Computed values

1. NiV2Se6 (space group C2/m): rVV10 calculated bandgap 0.00 eV
2. KMnCl3 (space group Pm-3m), at 2 GPa: SCAN calculated bandgap 3.67 eV
3. monoclinic Ba3MoS6 (space group #12): hybrid DFT (HSE06) calculated bandgap 0.62 eV
4. Ba2SnSb2 (space group Immm): AM05 calculated bandgap 0.00 eV
5. tetragonal Sc3B2N5 (space group #119): hybrid DFT (HSE06) calculated bandgap 1.84 eV
6. Pd2AuAgSn4 (space group P-3m1), +1.5% uniaxial strain along [0001]: hybrid DFT (HSE06) calculated bandgap 0.00 eV
7. trigonal Na2TeF6 (space group #163): DSH calculated bandgap 7.85 eV
8. triclinic Cu4P3S4 (space group #2): M08-SO calculated bandgap 4.47 eV